TiVInC [P-3m1]
functional: DFT (PBEsol)
density of states within about 0.4 eV of the Fermi level: 0.522 states/eV per atom

Fr3CuAg2Sb2 [C2/m, No. 12]
functional: HSE06 hybrid DFT
mean distance from Ag to its 2 nearest neighbours: 2.709 Å
mean distance from Cu to its 2 nearest neighbours: 2.529 Å

Cd5ZnS4Te2 [P3m1, No. 156], neutral S vacancy (VS) (site 1 of 4), 36-atom supercell, referenced to the pure elements
functional: r2SCAN meta-GGA
formation energy: 3.25 eV

LaSn, film with its surfaces parallel to the (001) planes, roughly 13 angstroms thick
functional: HSE06 hybrid DFT
density of states within about 0.2 eV of the Fermi level: 0.481 states/eV per atom

MgLa2Y [P4mm, No. 99], (110) face, slab thickness = 7.8 Å
functional: HSE06 hybrid DFT
calculated band gap: 0.00 eV

ordered Cd0.5Zn0.5Se0.5Te0.5 [Cc, No. 9]
functional: GW (G₀W₀@r2SCAN)
calculated smallest direct gap: 1.853 eV

Co2Pt2NiAl, film with its surfaces parallel to the (110) planes, about 8 Å thick, with boron in place of the outermost aluminum
functional: HSE06 hybrid DFT
magnetic moment: 0.91 μB per atom

GeSc2Te4 [I-4, No. 82]
functional: HSE06 hybrid DFT
calculated band gap: 0.90 eV

Sb8Se3 [C2/m, No. 12], neutral Sb vacancy (VSb) (site 1 of 4), in the selenium-rich limit, using a cell of 44 atoms
functional: PET-OMat-S (machine-learned potential)
remark: doubtful: it includes the strain energy of another functional's geometry
formation energy: 0.71 eV

ordered Hf0.6Zr0.4Se2 [C2/m, No. 12]
functional: rVV10
hole mass (harmonic mean over directions): 0.421 m_e
shear modulus (Hill average): 23.02 GPa
Young's modulus (Hill average): 56.88 GPa
Poisson's ratio (Hill average): 0.235

Ni2AuSn4 [R-3m, No. 166], (11-20) face, slab thickness = 4.2 Å
functional: HSE06 hybrid DFT
calculated band gap: 0.00 eV

Ba4SrCa2 [R-3m], Ta substituting for Ca, 25% Ta
functional: r2SCAN+SOC
density of states within about 0.4 eV of the Fermi level: 1.466 states/eV per atom